Calculated properties

1. initially clean asymmetric-dimer Si(100)-p(2×2) with Br added to a coverage of 13.5 × 10¹⁴ atoms/cm², recoil ejection of Br from the surface, 1.18 nm² slab at 0 K, outermost Br with 1 bond to substrate Si, launched at 5.369 eV along the outward normal, single run: r2SCAN molecular dynamics magnetisation integrated within the Br's atomic spheres at t = 15.6 fs 0.00 Bohr magnetons, magnetisation integrated within the Br's atomic spheres at t = 33.2 fs 0.00 Bohr magnetons, magnetisation integrated within the Br's atomic spheres at t = 50.58 fs 0.00 Bohr magnetons, magnetisation integrated within the Br's atomic spheres at t = 78.3 fs 0.00 Bohr magnetons, magnetisation integrated within the Br's atomic spheres at t = 110.1 fs 0.40 Bohr magnetons, magnetisation integrated within the Br's atomic spheres at t = 157.79 fs 0.50 Bohr magnetons
2. reconstructed bare monoclinic HfO2(001) with O then replaced by 2 Br at 0.9 per nm², recoil ejection of Br from the surface, 1.06 nm² slab at 0 K, outermost Br with 1 bond to substrate Hf, launched at 6.005 eV along the outward normal, single run: r2SCAN molecular dynamics (remark: the fragment may still share charge with the slab where its flight was stopped) magnetisation integrated within the Br's atomic spheres at t = 138.26 fs 0.29 Bohr magnetons